Simulation summary

With ωB97X-D3(BJ), we obtain for gaseous GeMe3(NiPr2) (name: (diisopropylamino)trimethylgermane) a distance between the central Ge atom and a coordinating C atom of 1.954 Å, a distance between the germanium and nitrogen atoms of 1.846 Å, a minimum bond angle θ(C–Ge–C) of 108 deg, a largest C–Ge–C bond angle of 109 deg, a smallest C–Ge–N valence angle of 107 deg and a θ_max(C–Ge–N) of 113 deg.